Simulation summary

Within r2SCAN+rVV10, wurtzite GaN doped with 8.33% In on the cation sites ((0001) layer biaxially strained by -1%, one Ga44In4N48 quasirandom cell, no configurational averaging) is found to have a calculated density of 6.348 g/cm^3, an effective polar-mode frequency perpendicular to the c-axis of 560 cm⁻¹ and an effective polar phonon frequency parallel to c of 533 cm⁻¹.
polar Pca2₁ Hf0.5Zr0.5O2 containing Y on 6.25% of cation sites together with compensating O-site vacancies on 1.56% of O sites ((111) layer biaxially strained by -1%, one Hf15Zr15Y2O63 quasirandom cell, no configurational averaging) was studied in r2SCAN+rVV10, where its calculated density equals 8.101 g/cm^3 and its effective polar optical phonon frequency equals 311 cm⁻¹.
Within r2SCAN+rVV10, polar orthorhombic (Pca21) ZrO2 ((001) film, +3% epitaxial strain) is found to have a calculated density of 5.782 g/cm^3 and an effective polar optical phonon frequency of 275 cm⁻¹.
Within r2SCAN+rVV10, Ca/Si co-substituted wurtzite AlN with cation-site fractions of 25% Ca and 25% Si (σ = 0, single SQS configuration, Al24Ca12Si12N48) is found to have a calculated density of 3.210 g/cm^3, an effective polar-mode frequency perpendicular to the c-axis of 524 cm⁻¹ and an effective polar phonon frequency parallel to c of 468 cm⁻¹.
Dy-doped m-Hf0.5Zr0.5O2 (P21/c), 18.8 cat% Dy, with 4.69% compensating O vacancies (σ = 0, single SQS configuration, Hf13Zr13Dy6O61) was studied in r2SCAN+rVV10, where its calculated density equals 7.932 g/cm^3 and its effective polar optical phonon frequency equals 334 cm⁻¹.
Within r2SCAN+rVV10, t-ZrO2 (space group P42/nmc) with 6.25% Ge placed in adjacent cation planes in turn, the planes perpendicular to b of the polar phase (unstrained Zr30Ge2O64 supercell) is found to have a calculated density of 6.088 g/cm^3 and an effective polar optical phonon frequency of 246 cm⁻¹.
undoped tetragonal Hf0.5Zr0.5O2 (P42/nmc) with charge-uncompensated vacancies on 3.12% of O sites (in-plane lattice fixed to the polar phase's (111) plane at 0% biaxial strain, most stable orientation of this phase, one Hf16Zr16O62 special quasirandom structure) was studied in r2SCAN+rVV10, where its calculated density equals 8.307 g/cm^3 and its effective polar optical phonon frequency equals 179 cm⁻¹.
wurtzite GaN with B on 16.7% of the cation sites ((0001) film at -2% biaxial strain, one quasi-random Ga40B8N48 cell) was studied in r2SCAN+rVV10, where its calculated density equals 6.149 g/cm^3, its effective polar-mode frequency perpendicular to the c-axis equals 622 cm⁻¹ and its effective polar phonon frequency parallel to c equals 552 cm⁻¹.
O atoms dispersed at random in the lattice interstices of RuSi [Pm-3m, no. 221] (11.8 defects per 100 lattice sites) was studied in PBEsol (remark: many defects may have changed form on relaxing; a cell changed shape, which a film might not allow), where its theoretical density equals 8.03 g/cm^3 and its ΔV/V0 vs. the defect-free crystal with equal site count (uncertainty ≥ 0.5 percentage points) equals 11.1 %.
Within r2SCAN+rVV10, Mg/Ta co-substituted wurtzite AlN with cation-site fractions of 16.7% Mg and 8.33% Ta ((0001) layer biaxially strained by +1%, one Al36Mg8Ta4N48 quasirandom cell, no configurational averaging) is found to have a calculated density of 3.983 g/cm^3, an effective polar-mode frequency perpendicular to the c-axis of 619 cm⁻¹ and an effective polar phonon frequency parallel to c of 553 cm⁻¹.
P21/c monoclinic Hf0.5Zr0.5O2 with cation-site Sc (6.25%) and anion-site F (3.12%) (σ = 0, single SQS configuration, Hf15Zr15Sc2O62F2) was studied in r2SCAN+rVV10, where its calculated density equals 7.736 g/cm^3 and its effective polar optical phonon frequency equals 349 cm⁻¹.
N-doped m-ZrO2 (P21/c), 3.12% of anion sites substituted, with 1.56% compensating O vacancies (unstrained Zr32O61N2 supercell) was studied in r2SCAN+rVV10, where its calculated density equals 5.788 g/cm^3 and its effective polar optical phonon frequency equals 351 cm⁻¹.
t-ZrO2:La (P42/nmc) with 6.25% La on the cation sublattice and 1.56% charge-compensating V_O on the O sublattice (in-plane lattice fixed to the polar phase's (111) plane at +1% biaxial strain, most stable orientation of this phase, one Zr30La2O63 special quasirandom structure) was studied in r2SCAN+rVV10, where its calculated density equals 6.028 g/cm^3 and its effective polar optical phonon frequency equals 209 cm⁻¹.
In/Y co-substituted wurtzite AlN with cation-site fractions of 4.17% In and 4.17% Y (σ = 0, single SQS configuration, Al44In2Y2N48) was studied in r2SCAN+rVV10, where its calculated density equals 3.624 g/cm^3, its effective polar-mode frequency perpendicular to the c-axis equals 646 cm⁻¹ and its effective polar phonon frequency parallel to c equals 586 cm⁻¹.
Within PBEsol, randomly distributed Al vacancies in AuAl2 [Fm-3m, no. 225] (c = 5.8/100 per lattice site, or 9% relative to Al sites only) is found to have a theoretical density of 7.67 g/cm^3 and a ΔV/V0 vs. the defect-free crystal with equal site count (uncertainty ≥ 0.5 percentage points) of -1.2 %.
Within PBEsol, N atoms dispersed at random in the lattice interstices of NiSi [Pnma, no. 62] (3.1 defects per 100 lattice sites) (remark: a cell changed shape, which a film might not allow) is found to have a theoretical density of 6.04 g/cm^3 and a ΔV/V0 vs. the defect-free crystal with equal site count (uncertainty ≥ 0.5 percentage points) of 1.9 %.